When the Clᵢ defect in TaN in P-62m, no. 189 (ground-state site, kick-out geometry with Cl on the N site, Cl neighbors: 5 Ta and 3 N, matrix N shifted off-lattice) is calculated with DFT (r2SCAN), the energy quantum of the softest of the three localised chlorine vibrations with the host held fixed is 43 meV, the ħω_2 of Cl in the frozen host (ω1 ≤ ω2 ≤ ω3) is 47 meV and the highest vibrational mode energy ħω of Cl (host atoms fixed) is 62 meV.